Calculated properties

Al (aluminum) (Fm-3m, #225), Ti_Al + B_i defect complex, supercell with 108 lattice sites by PBEsol on rescaled r2SCAN geometries (remark: not checked against measurements; the interaction reaches far, so further shells and periodic images may matter; only an order of magnitude, with no vibrational entropy) => log10 of the equilibrium association constant K = [XY]/([X][Y]) in dilute solution at 100 °C (pair and free-solute concentrations per host atom) 4.8, log10 of the equilibrium association constant K = [XY]/([X][Y]) in dilute solution at 400 °C (pair and free-solute concentrations per host atom) 3.1
Cu (copper) (Fm-3m, #225), pair of Mn atoms, each substituting for Cu,, supercell with 108 lattice sites by PBEsol on rescaled r2SCAN geometries (remark: not checked against measurements; only an order of magnitude, with no vibrational entropy) => log10 of the equilibrium association constant K = [XY]/([X][Y]) in dilute solution at 100 °C (pair and free-solute concentrations per host atom) 2.2, log10 of the equilibrium association constant K = [XY]/([X][Y]) in dilute solution at 400 °C (pair and free-solute concentrations per host atom) 1.8
Mo (Im-3m), Ta-C pair (Ta on Mo's site and interstitial C), 108-site supercell by PBEsol on rescaled r2SCAN geometries (remark: not checked against measurements; only an order of magnitude, with no vibrational entropy) => log10 of the equilibrium association constant K = [XY]/([X][Y]) in dilute solution at 100 °C (pair and free-solute concentrations per host atom) 2.6, log10 of the equilibrium association constant K = [XY]/([X][Y]) in dilute solution at 400 °C (pair and free-solute concentrations per host atom) 1.8